Computed values

Bi4 Br3 Cl1 S4 [Pm, #6] by PET-MAD-S 1.6+D3(BJ) (machine-learned potential) -> bulk modulus B0 23 GPa
Ag3 C2 Na1 O6 [P-3m1, #164] by MACE-MPA-0+D3(BJ) (machine-learned potential) -> bulk modulus B0 58 GPa
InAl2GaO6 (indium aluminum gallium oxide) [R3, #146] by DFT-PBEsol -> bulk modulus B0 211 GPa
Hf3ZrAl4N8 (hafnium zirconium aluminum nitride) [P-3m1, #164] by PET-OMat-S (machine-learned potential) -> bulk modulus B0 234 GPa
Sr5Ta2Nb2O15 (strontium tantalum niobium oxide) [P-3m1, #164] by DFT-PBEsol -> bulk modulus B0 132 GPa
Mg4SnSiGe2O12 [P1] by rigid-ion Morse (force field) -> bulk modulus B0 125 GPa
Na2LiCo3O6 (sodium lithium cobalt oxide) [C2/m, #12] by DFT-PBE -> bulk modulus B0 141 GPa
H2 I3 O1 Rb1 Zn1 [Cc, #9] by MACE-MPA-0 (machine-learned potential) -> bulk modulus B0 7 GPa